First-principles data

When an O atom (bonded to 2 In and 2 Zn; 3.94 Å from the defect) at an O vacancy holding two H (charge +2; as one H on metal and a hydroxyl; the missing O was bonded to 4 In; nearest metals In at 2.0 Å, In at 2.1 Å, In at 2.4 Å, In at 2.6 Å and In at 3.5 Å) in amorphous In-Zn oxide (In:Zn = 1:1) is calculated with HSE06 on r2SCAN geometries (remark: such values missed their lab check; a learned potential made the glass), the quadrupole coupling C_Q of ¹⁷O is -2.51 MHz.
We ran DFT (r2SCAN) on an O atom (bonded to 3 Ga; 2.91 Å from the defect) at an O vacancy (charge +2; the missing O was bonded to 3 Ga; nearest metals Ga at 2.3 Å, Ga at 2.6 Å, Ga at 2.8 Å, Ga at 2.8 Å and Zn at 2.9 Å) in amorphous In-Ga-Zn oxide (In:Ga:Zn = 1:3:2) (remark: such values missed their lab check; a learned potential made the glass) and found that its quadrupole coupling C_Q of ¹⁷O is 6.92 MHz and its field-gradient asymmetry η is 0.54.
When an O atom (bonded to 4 In; 2.96 Å from the defect) at interstitial H (charge -1; as a hydroxyl; nearest metals Ga at 2.3 Å, In at 2.4 Å, Zn at 2.7 Å, In at 2.7 Å and Zn at 2.8 Å) in a-In–Ga–Zn–O with cation ratio In:Ga:Zn = 2:1:2 is calculated with HSE06 on r2SCAN geometries (remark: such values missed their lab check; a learned potential made the glass; it may ionize in a larger cell; metals trap two of the electrons, and in HSE06 such forms are almost never as stable as charge +1), the quadrupole coupling C_Q of ¹⁷O is -0.92 MHz.
When an O atom (bonded to 2 Ga and 1 Zn; 3.95 Å from the defect) at an O vacancy holding one H (charge -1; as H on metal; the missing O was bonded to 2 Ga and 1 Zn; nearest metals Ga at 1.4 Å, Zn at 1.5 Å, Ga at 2.1 Å, Zn at 3.1 Å and Ga at 3.3 Å) in a-GaZnO (Ga:Zn = 2:1) is calculated with DFT (r2SCAN) (remark: such values missed their lab check; a learned potential made the glass; metals trap two of the electrons, and in HSE06 such forms are almost never as stable as charge +1), the quadrupole coupling C_Q of ¹⁷O is 5.98 MHz and the field-gradient asymmetry η is 0.60.